DFT results

RPBE ΔSCF on r²SCAN+rVV10 geometries predicts that a surface Ir atom (bonded to H and 9 Ir; level with the adsorbate-free surface's top heavy atom) beside the adsorbed product of the step Me* → CH2* + H* (earlier: Me is adsorbed alone) on Ir(111) (clean surface) (surface concentration Γ = 0.98 nm⁻²) (remark: the product may have lower forms) has an Ir 4f7/2 binding energy (referenced to the Fermi level, calibrated to one measured line) of 60.37 eV and an EB(Ir 4f7/2) − EB(substrate Ir 4f7/2) of -0.44 eV.